compound & functional & conduction-band offset (In$_{0.5}$Ga$_{0.5}$As minus In$_{0.75}$Ga$_{0.25}$As) [eV] & valence-band offset (In$_{0.75}$Ga$_{0.25}$As minus In$_{0.5}$Ga$_{0.5}$As) [eV] & calculated band gap of In$_{0.75}$Ga$_{0.25}$As [eV] & calculated band gap of In$_{0.5}$Ga$_{0.5}$As [eV] \\
\hline
InGaAs (In fraction 0.75)/InGaAs (In fraction 0.5) heterojunction on In$_{0.5}$Al$_{0.5}$As(001) & HSE06 + spin-orbit coupling & 0.144 & 0.0742 & 0.450 & 0.668 \\